* FeIrPtTi [Pmmm, #47]: r²SCAN (remark: doubtful) density 14.40 g/cm^3, avg. NN distance rNN 2.671 Å, unit-cell parameter a 3.683 Å, b-axis lattice constant 3.870 Å, c-axis length 3.973 Å, average Fe-site bond length (12 nearest neighbors) 2.718 Å
* AgInS₄Sn [I4̄, #82]: r²SCAN density 4.362 g/cm^3, avg. NN distance rNN 2.447 Å, unit-cell parameter a 5.731 Å, c-axis length 10.88 Å, average S-site bond length (3 nearest neighbors) 2.488 Å [expt.: AgInS4Sn (cubic, Fd-3m): density = 4.91 g/cm³]